First-principles data

PdAu in Imm2 was studied in DFT (PBE), where its ΔE relative to the P4/nmm configuration equals -24.67 meV atom⁻¹.